Crystal; System; Theory; Remark; Transition-state energy (relative to the separated reactants) [eV]; Activation barrier (from the adsorbed state) [eV]; Shift of the transition-state energy by the inhibitor (inhibited less uninhibited surface, each at its best site) [eV]
amorphous SiO2 with 4.1 OH/nm²; "reaction O-H* + HfCp2Me2 → O-Hf(C5H5)2Me* + CH4 (HfCp2Me2 = bis(cyclopentadienyl)dimethylhafnium) at a full inhibitor layer of butylphosphonic acid (bound by BuPO3H2 + OH* → PC4H10O3* + H2O; 3.4 per nm²), less one molecule per cell,, 1.45 nm² surface unit cell"; rev-vdW-DF2//r²SCAN+rVV10; "not checked against measurements; a higher saddle may lie on the way; one patch of a glass that a learned potential made; the slab has a lower form"; 0.14; 0.90; 0.86